crystal, symmetry, case, method, remark, result
barium thallium niobium oxide (Ba2TlNbO6), R-3, "neutral thallium on the barium site (TlBa), 30-atom supercell, elemental reference states", r2SCAN meta-GGA, -, defect formation enthalpy ΔHf 6.36 eV
ordered Hf0.5Ti2.5VN2, Pm, "neutral titanium vacancy defect (Va_{Ti}) (site 3 of 5), simulation box of 36 atoms", SCAN+rVV10, -, average DOS within approximately ±0.4 eV of the Fermi level 0.578 states/eV per atom
tantalum vanadium nitride (Ta3VN4), P-6m2, "(11-20)-oriented surface, 7.2 Å slab", r2SCAN meta-GGA, doubtful, WF 4.30 eV
lithium barium ruthenium oxide (LiBa4Ru3O12), Im-3m, "neutral oxygen vacancy defect (VO) (next to 1 Li and 1 Ru), simulation box of 40 atoms", DFT (PBEsol), not the ground state; doubtful, average outward breathing displacement of the defect's nearest neighbours 0.132 Å; largest displacement of a host atom 0.142 Å
rubidium silver mercury telluride (RbAgHgTe2), C2/m, "(100)-oriented surface, 13.7 Å slab", DFT-LDA, -, computed Eg (direct) 0.234 eV
ordered SrPbSTe0.5Se0.5, Pm, -, HSE06 hybrid DFT, -, mass density 5.919 g cm⁻³; avg. NN distance rNN 3.037 Å; average distance from Se to its 6 nearest neighbors 3.156 Å; average distance from Te to its 6 nearest neighbors 3.218 Å
Sn2Ge3Se2Te3, R3m, -, SCAN, doubtful: it includes the strain energy of another functional's geometry, ΔHf -0.15 eV atom⁻¹
ordered Cs0.6Rb0.4I(100), C2/m, 7.6 Å slab, mBEEF, -, E_vac − E_VBM 5.12 eV
wurtzite gallium(III) arsenide, -, "palladium at the gallium position (PdGa), 1 out of 18", r²SCAN+rVV10, doubtful: it includes the strain energy of another functional's geometry, ΔE_sub 1.95 eV
tetragonal STO, I4/mcm, "calcium at the titanium position (CaTi), 1 out of 8", HSE06 hybrid DFT, -, ΔE_sub 8.50 eV
Ga2Al4As3Sb3, P3m1, -, r2SCAN meta-GGA, -, lattice parameter along the a axis 4.194 Å; lattice parameter c 20.55 Å
2H-niobium ditelluride, -, "neutral tellurium on the niobium site (TeNb), simulation box of 24 atoms", HSE06+D3(BJ), -, average DOS within approximately ±0.4 eV of the Fermi level 0.456 states/eV per atom